Formula, Symmetry, Case, Method, Density of states N(E) averaged over approximately EF ± 0.2 eV [states/eV per atom], Elastic strain energy [meV/atom], Average of the two in-plane principal stresses (tension taken as positive) [GPa]
ordered Ta0.5Nb0.5Pd2, Cmmm, -1% equibiaxial strain in (001), DFT-r2SCAN, 0.509, 4.419, -4.677